{"compound": "barium samarium platinum oxide BaSm₂PtO₅", "space_group": "P4/mbm", "system": "Pt on the Ba site (PtBa)", "method": "r²SCAN with HSE06 band edges", "remark": "4f levels left out", "transition level above valence band (-1/-2) [eV]": 2.14, "transition level below conduction band (-1/-2) [eV]": 1.76}
{"compound": "As4 Cd1 In4 Se1", "space_group": "R3m", "system": "Y substitutional on Cd (YCd)", "method": "r²SCAN+rVV10 with HSE06 band edges", "transition level above valence band (+1/0) [eV]": 0.43, "transition level below conduction band (+1/0) [eV]": 0.01}